When a substitutional W impurity at the Sc site in scandium carbide (Sc2C) in P-3m1 (1 in 18) is calculated with r2SCAN+SOC, the density of states N(E) averaged over approximately EF ± 0.4 eV is 0.788 states/eV per atom.

When a neutral vacancy on the Ag sublattice (site 1 of 2) in intermetallic PdAg3 in Pmmn (32-atom cell) is calculated with DFT-r2SCAN, the density of states N(E) averaged over approximately EF ± 0.4 eV is 0.254 states/eV per atom.

We ran DFT-r2SCAN on AgCu2SbTe4 in I-42m and found that its density of states N(E) averaged over approximately EF ± 0.4 eV is 0.285 states/eV per atom.

We ran N12 on cobalt aluminum germanide (Co5Al4Ge) in P4/mmm and found that its density of states N(E) averaged over approximately EF ± 0.4 eV is 0.534 states/eV per atom, its spin polarization P close to the Fermi level is 10.42 % and its maximum atom-resolved spin moment is 0.534 Bohr magnetons.

When Tl substituting for Al in Ti3AlC in R-3m (1 in 7) is calculated with DFT-r2SCAN, the density of states N(E) averaged over approximately EF ± 0.4 eV is 0.655 states/eV per atom.

We ran DFT-HSE06 on a substitutional In impurity at the Al site in intermetallic AuAl in P-6m2 (3.7% In) and found that its density of states N(E) averaged over approximately EF ± 0.4 eV is 0.260 states/eV per atom.

We ran MVS on MgRh2Ga4 in P42/mnm and found that its density of states N(E) averaged over approximately EF ± 0.4 eV is 0.371 states/eV per atom.

We ran DFT-r2SCAN on intermetallic V2Ru in I4/mmm and found that its density of states N(E) averaged over approximately EF ± 0.4 eV is 0.751 states/eV per atom.

We ran DFT-r2SCAN on a substitutional Zr impurity at the Ti site in γ′-Co3Ti (1 in 8) (remark: doubtful) and found that its density of states N(E) averaged over approximately EF ± 0.4 eV is 0.754 states/eV per atom, its spin polarization P close to the Fermi level is -86.49 %, its total magnetization of the cell is 23.05 Bohr magnetons and its maximum atom-resolved spin moment is 1.367 Bohr magnetons.

When intermetallic VPt3 in Pmmn is calculated with DFT-r2SCAN, the density of states N(E) averaged over approximately EF ± 0.4 eV is 0.838 states/eV per atom.

When a neutral vacancy on the Ba sublattice (site 1 of 2) in barium yttrium iron oxide (Ba3YFe2O9) in P-3m1 (30-atom cell) is calculated with DFT-r2SCAN, the density of states N(E) averaged over approximately EF ± 0.4 eV is 0.205 states/eV per atom, the spin polarization P close to the Fermi level is -2.39 %, the total magnetization of the cell is 13.62 Bohr magnetons and the maximum atom-resolved spin moment is 2.856 Bohr magnetons.

When a substitutional Bi impurity at the Se site (next to 3 Ta) in zirconium tantalum selenide (ZrTaSe4) in P-3m1 (1 in 16) is calculated with r2SCAN+D3(BJ), the density of states N(E) averaged over approximately EF ± 0.4 eV is 0.351 states/eV per atom.

When a substitutional In impurity at the Au site in intermetallic CuAuSn in I4/mmm (1 in 10) is calculated with AM05, the density of states N(E) averaged over approximately EF ± 0.4 eV is 0.318 states/eV per atom.

When the neutral Cu interstitial in barium ruthenium platinum oxide (BaRuPtO6) in P312 (27-atom cell) is calculated with DFT-PBEsol, the density of states N(E) averaged over approximately EF ± 0.4 eV is 0.429 states/eV per atom, the spin polarization P close to the Fermi level is 7.65 %, the total magnetization of the cell is 5.007 Bohr magnetons and the maximum atom-resolved spin moment is 1.167 Bohr magnetons.

We ran DFT (LDA) on TiCl3 in C2/c and found that its density of states N(E) averaged over approximately EF ± 0.4 eV is 0.625 states/eV per atom and its maximum atom-resolved spin moment is 0.842 Bohr magnetons.

When a substitutional Se impurity at the Te site in yttrium iron telluride (Y6FeTe2) in P-62m (1 in 6) is calculated with SCAN+rVV10, the density of states N(E) averaged over approximately EF ± 0.4 eV is 0.857 states/eV per atom, the spin polarization P close to the Fermi level is 9.13 %, the total magnetization of the cell is 5.34 Bohr magnetons and the maximum atom-resolved spin moment is 2.509 Bohr magnetons.